{"formula": "La6CuAuAl6Si4", "sg": "P-62m", "xc": "vdW-DF-cx", "remark": "doubtful: it includes the strain energy of another functional's geometry", "formation energy [eV/atom]": -0.63}
{"formula": "CoCu3In6", "sg": "P3m1", "case": "(11-20) facet, 8.9 Å thick film", "xc": "HSE06 hybrid DFT", "WF [eV]": 4.29}
{"formula": "CsFeGaF6", "sg": "P312", "case": "neutral Ga interstitial, 27-atom cell", "xc": "optPBE-vdW", "total spin magnetic moment of the cell [μB]": 11, "maximum local spin moment [μB]": 3.552}
{"formula": "Ca3LaPt8", "sg": "P3m1", "case": "neutral vacancy on the calcium sublattice (VCa) (next to 4 Ca and 12 Pt), 36-site supercell, all Δμ = 0 relative to the elemental phases", "xc": "r2SCAN+SOC", "remark": "doubtful: it includes the strain energy of another functional's geometry", "formation energy [eV]": 2.43}